Simulation summary

With PBE0-D3(BJ)//ωB97X-D3(BJ), we obtain for gaseous SiH(NEt2)2 (name: bis(diethylamido)hydridosilicon) (remark: not checked against measurements) an ionisation energy (vertical) of 6.50 eV, an AIE of 5.27 eV, a VEA of 0.17 eV, an EA (adiabatic) of 0.97 eV and a VDE of the anion of 1.77 eV. Calculations on gaseous AlH2(tBu) (name: (tert-butyl)dihydridoaluminium) with CCSD(T)//ωB97X-D3(BJ) yield an ionisation energy (vertical) of 9.08 eV and an AIE of 8.18 eV. With CCSD(T)//ωB97X-D3(BJ), we obtain for gaseous SiHMe2 (name: hydridodimethylsilicon) (remark: not checked against measurements) an ionisation energy (vertical) of 7.70 eV, an AIE of 6.75 eV, a VEA of 0.38 eV and a VDE of the anion of 1.48 eV. Calculations on gaseous ZrH2Cl2 (name: dichlorodihydridozirconium) with B2GP-PLYP-D3(BJ)//ωB97X-D3(BJ) (remark: not checked against measurements) yield an ionisation energy (vertical) of 11.10 eV, an adiabatic IE with rearrangement upon ionization of 8.38 eV, a VEA of 0.98 eV, an EA (adiabatic) of 1.32 eV and a VDE of the anion of 1.58 eV.